Task: estimate the r2SCAN meta-GGA result for ReO<sub>2</sub> [P4<sub>2</sub>/mnm].
Answer: maximum on-site magnetic moment 0.58 μB, magnetic polarization J 0.00 T, magnitude of the spin polarization at the Fermi level 0.00 % and FM stabilisation energy against the most favourable competing order -38 meV per magnetic atom